{"formula": "rhombohedral Pd3TeSe", "sg": "R3, #146", "xc": "r2SCAN meta-GGA", "cell volume per atom [Å³ per atom]": 20.1}
{"formula": "tetragonal CuTaTi", "sg": "P4/nmm, #129", "case": "under 9 GPa", "xc": "SevenNet-l3i5 (machine-learned potential)", "cell volume per atom [Å³ per atom]": 15.1}
{"formula": "MoSi2-type AlAu2", "xc": "OFR2", "cell volume per atom [Å³ per atom]": 16.2}
{"formula": "monoclinic HgMgS2", "sg": "Cm, #8", "xc": "MACE-MPA-0 (machine-learned potential)", "cell volume per atom [Å³ per atom]": 25.1}